Simulation summary

DFT (PBEsol) gives hexagonal Mg₄ZnNi₃O₈ [P6̄m2, hexagonal] a net magnetic moment μ of 0.14 Bohr magnetons per atom.

WC gives trigonal Fe₂Ni₇ [P3̄1m, trigonal] a net magnetic moment μ of 1.08 Bohr magnetons per atom.

HSE06 hybrid DFT predicts that the (112̄0) surface of rhombohedral FePtPdNi [R3m, rhombohedral] (5.3 Å film) has a net magnetic moment μ of 1.22 Bohr magnetons per atom.

sX-LDA gives rhombohedral NaNdSe₂ [R3̄m, rhombohedral] a net magnetic moment μ of 0.75 Bohr magnetons per atom.

DFT (PBEsol) predicts that tetragonal MnCo₅ [P4/mmm, tetragonal] (remark: doubtful) has a net magnetic moment μ of 0.92 Bohr magnetons per atom.

r2SCAN meta-GGA gives Ti3Co2Cu [P-3m1] a net magnetic moment μ of 0.14 Bohr magnetons per atom.

optPBE-vdW gives the (101̄0) surface of hexagonal MnCu₄In [P6₃mc, hexagonal] (12.7 Å film) a net magnetic moment μ of 0.66 Bohr magnetons per atom.

DFT (PBEsol) gives CrNi2Rh [P4/mmm] a net magnetic moment μ of 0.35 Bohr magnetons per atom.

DFT (PBEsol) gives the (112̄0) surface of trigonal RbCrSe₂ [P3̄m1, trigonal] (5.7 Å film) a net magnetic moment μ of 0.75 Bohr magnetons per atom.

OFR2 predicts that cubic Rh₂CoAl [Fm3̄m, cubic] has a net magnetic moment μ of 0.72 Bohr magnetons per atom.

DFT (PBEsol) gives tetragonal Ti₃FeCoZn [I4/mmm, tetragonal] a net magnetic moment μ of 0.14 Bohr magnetons per atom.

MVS predicts that the (0001) surface of rhombohedral MnIr₂Al₄ [R3̄m, rhombohedral] (6.7 Å film) (remark: doubtful) has a net magnetic moment μ of 0.44 Bohr magnetons per atom.